{"compound": "BaSn(PO4)2", "space_group": "P-3", "method": "DFT (r2SCAN)", "mean Ba Bader volume [Å3]": 24.6, "mean Sn Bader volume [Å3]": 9.4, "mean P Bader volume [Å3]": 2.8, "mean O Bader volume [Å3]": 15.6}
{"compound": "calcium orthosilicate (Ca2SiO4)", "space_group": "C2, monoclinic", "method": "DFT (r2SCAN)", "mean Ca Bader volume [Å3]": 12.3, "mean Si Bader volume [Å3]": 2.8, "mean O Bader volume [Å3]": 15.9}
{"compound": "Mg2TiRh2", "space_group": "Cmmm", "method": "DFT (r2SCAN)", "mean Mg Bader volume [Å3]": 10.6, "mean Ti Bader volume [Å3]": 9.0, "mean Rh Bader volume [Å3]": 27.8}
{"compound": "Ti4Ta2Zn3C3", "space_group": "C2/c, monoclinic", "method": "DFT (r2SCAN)", "mean Ti Bader volume [Å3]": 9.9, "mean Ta Bader volume [Å3]": 14.8, "mean Zn Bader volume [Å3]": 20.3, "mean C Bader volume [Å3]": 12.2}